Simulation summary

Q: What does r2SCAN give for Ge diffusion along the Σ5 (310)[001] symmetric tilt grain boundary in fcc Au (remark: this method missed its lab check; may depend on the cell's width)?
A: The Ge interstitial(cy) energy relative to the Ge ground-state configuration there is 0.20 eV.